First-principles data

With rigid-ion Morse (force field), we obtain for tetragonal SrAl2TiO6 [P4/mmm] a volume of 10.4 Å³/atom. Calculations on orthorhombic WPt [Pmma] ((100) plane strained biaxially by -3%, remaining dimensions unchanged) with r²SCAN yield a mean density of states in a window of roughly ±0.2 eV centred on E_F of 0.548 states/eV per atom, a Fermi velocity averaged over the Fermi surface of 4.631 10⁵ m/s, an energy relative to the unstrained structure of 73.07 meV/atom and a mean in-plane stress σ_∥ (positive = tensile) of -27.82 GPa. With r²SCAN, we obtain for GaAlSb2 [P-4m2] (remark: doubtful) an orientationally averaged electronic relative permittivity ε_r,∞ of 12.53. Calculations on orthorhombic SiGe [Pmma] with GFN1-xTB (tight binding) yield a volume of 23.1 Å³/atom.